First-principles data

Task: estimate the MACE-MPA-0 (machine-learned potential) result for CuAl2-type CuIn2 (remark: without LO-TO splitting).
Answer: highest optical phonon frequency at Γ 152 1/cm

Task: estimate the r²SCAN result for La3As2P in #164 (remark: without LO-TO splitting).
Answer: highest optical phonon frequency at Γ 252 1/cm

Task: estimate the r²SCAN result for B19 AuTi in #51 (+1.5% biaxial (001) strain at constant perpendicular cell length) (remark: without LO-TO splitting).
Answer: highest optical phonon frequency at Γ 200 1/cm

Q: What does SevenNet-l3i5 (machine-learned potential) give for In5NP3As in Imm2 (-3% uniaxial strain along [100]) (remark: without LO-TO splitting)?
A: The highest optical phonon frequency at Γ is 398 1/cm.

Q: What does r2SCAN+D3(BJ) give for WSn2S5Te in P3m1 (remark: without LO-TO splitting)?
A: The highest optical phonon frequency at Γ is 410 1/cm.

Task: estimate the r²SCAN result for Hg2SnGeP4 in I-4 (remark: without LO-TO splitting).
Answer: highest optical phonon frequency at Γ 363 1/cm

Q: What does LDA give for TeICl in #1 (remark: without LO-TO splitting)?
A: The highest optical phonon frequency at Γ is 315 1/cm.

Q: What does GGA-PBEsol give for LuLaZnSiO6 in #146 (remark: without LO-TO splitting)?
A: The highest optical phonon frequency at Γ is 733 1/cm.

Task: estimate the HSE result for CuSrGe3 in #107 (remark: without LO-TO splitting).
Answer: highest optical phonon frequency at Γ 228 1/cm

Task: estimate the Stillinger-Weber (force field) result for Zn3HgS2Se2 in #6 (+3% [100] uniaxial strain, lateral dimensions fixed) (remark: without LO-TO splitting).
Answer: highest optical phonon frequency at Γ 424 1/cm

Q: What does HSE give for PdPt2Y in #123 (remark: without LO-TO splitting)?
A: The highest optical phonon frequency at Γ is 190 1/cm.

Q: What does GGA-PBEsol give for KRhF6 in R-3 (at 15 GPa) (remark: without LO-TO splitting)?
A: The highest optical phonon frequency at Γ is 674 1/cm.